{"compound": "the gas-phase dissociative ionization e⁻ + PHMe2 → PHMe + CH3⁺ + 2 e⁻", "method": "B2GP-PLYP-D3(BJ)//ωB97X-D3(BJ)", "remark": "not checked against measurements", "thermodynamic threshold (T = 0 K) [eV]": 12.75}